At the PBEsol+U level, Ba6Ni5O15 in #155 shows an ε(0) of 19.6.
According to HSE06 + SOC, hole carriers in ordered MoTe1.5Se0.5 in #156 has a thermopower S with 1e+18 carriers/cm³ at 900 K of 231 μV/K, a thermopower S with 1e+19 carriers/cm³ at 900 K of 481 μV/K, a thermopower S with 1e+20 carriers/cm³ at 900 K of 295 μV/K and a thermopower S with 1e+21 carriers/cm³ at 900 K of 120 μV/K.